SrHf3N4 in R-3m was studied in DFT (r2SCAN), where its lowest of the three principal plasma energies equals 4.38 eV, its ωp,mid/ωp,max (principal values) equals 1, its flat-surface solar absorptance equals 34 %, its light transmittance τv of a layer of thickness 10 nm under daylight illumination equals 86 %, its −ε1/ε2 at 633 nm equals 2.65 and its R(633 nm) equals 79 %.
Within DFT (r2SCAN), ScAl2Ge2 in P-3m1 (wavelength: 633, thickness: 10) is found to have a lowest of the three principal plasma energies of 1.50 eV, an ωp,mid/ωp,max (principal values) of 1, a R(633 nm) of 50 %, a −ε1/ε2 at 633 nm of 0.00, a L* colour parameter of 75 and a CIE a* of 2.